First-principles data

Q: What does DFT-LDA give for an SnS-type monolayer of SiGeSeTe (Si and Se above, Ge and Te below) (relaxed from a polar start) (remark: not checked against measurements; another form is lower than the polar one)?
A: The VB edge position relative to E_vac on the upper side is -4.395 eV and the conduction-band minimum (CBM) measured from the upper-surface vacuum level is -3.925 eV.

Task: estimate the DFT (PBEsol) result for α-In2Se3-type monolayer In2Se2Te (Se-In-Se-In-Te, bottom to top) (geometry optimized from a polar guess, CN 4 metal at the bottom and CN 6 metal at the top) (remark: not checked against measurements; rough, as the gap is nearly or fully closed).
Answer: VB edge position relative to E_vac on the upper side -5.288 eV and conduction-band minimum (CBM) measured from the upper-surface vacuum level -5.292 eV

Q: What does optB86b-vdW give for a parallel GaSe-type AlSe/SnS2 heterobilayer (AlSe on top) in AbC/BccB stacking (sites labeled bottom to top, uppercase for anions and lowercase for cations, strained to the same lattice parameter) (remark: not checked against measurements)?
A: The VB edge position relative to E_vac on the upper side is -5.987 eV and the conduction-band minimum (CBM) measured from the upper-surface vacuum level is -5.342 eV.

Task: estimate the r²SCAN+rVV10 result for a parallel bilayer of H-WTe2 on GaS in AbbA CaC stacking (sites labeled bottom to top, uppercase for anions and lowercase for cations, strained to the same lattice parameter) (remark: not checked against measurements).
Answer: valence band maximum at the K point with respect to the top-surface vacuum level -4.911 eV, fraction of the VBM state localized on layer 1 from the bottom 0.00 %, fraction of the VBM state localized on layer 2 from the bottom 100 %, CB edge position (K point) vs. top vacuum level -3.788 eV, layer-projected weight of the conduction band minimum (CBM) on layer 1 from the bottom 0.00 % and layer-projected weight of the conduction band minimum (CBM) on layer 2 from the bottom 100 %

Task: estimate the rev-vdW-DF2 with spin-orbit coupling result for ZrSSe (S/Zr/Se, bottom to top) atop monolayer SnSe2, AbC AcB stacking (sites labeled bottom to top, uppercase for anions and lowercase for cations, strained to the same lattice parameter) (remark: not checked against measurements).
Answer: E_VBM(Γ) − E_vac (top side) -5.976 eV, fraction of the VBM state localized on layer 1 from the bottom 80 %, fraction of the VBM state localized on layer 2 from the bottom 20 %, CBM at M vs. vacuum (top surface) -5.483 eV, layer-projected weight of the conduction band minimum (CBM) on layer 1 from the bottom 63 % and layer-projected weight of the conduction band minimum (CBM) on layer 2 from the bottom 37 %

Q: What does DFT-LDA give for an SnS-type monolayer of SiGeS2 (Si and S above, Ge and S below) (relaxed from a polar start) (remark: not checked against measurements; another form is lower than the polar one)?
A: The VB edge position relative to E_vac on the upper side is -5.303 eV and the conduction-band minimum (CBM) measured from the upper-surface vacuum level is -4.333 eV.

Task: estimate the rev-vdW-DF2 result for ZrSSe (Se/Zr/S, bottom to top) atop monolayer ZrSe2, AbC BaC stacking (sites labeled bottom to top, uppercase for anions and lowercase for cations, strained to the same lattice parameter) (remark: not checked against measurements).
Answer: VB edge position relative to E_vac on the upper side -5.718 eV and conduction-band minimum (CBM) measured from the upper-surface vacuum level -5.411 eV

Task: estimate the HSE06 on r²SCAN+rVV10 geometries result for an antiparallel bilayer of CdI2-type ZnBr2 on GaSe in AbbA CbA stacking (sites labeled bottom to top, uppercase for anions and lowercase for cations, strained to the same lattice parameter) (remark: not checked against measurements).
Answer: E_VBM − E_vac (top-side vacuum, k at 0.21 of Γ→K) -6.219 eV, fraction of the VBM state localized on layer 1 from the bottom 96 %, fraction of the VBM state localized on layer 2 from the bottom 4 %, CBM at M vs. vacuum (top surface) -3.310 eV, layer-projected weight of the conduction band minimum (CBM) on layer 1 from the bottom 68 % and layer-projected weight of the conduction band minimum (CBM) on layer 2 from the bottom 32 %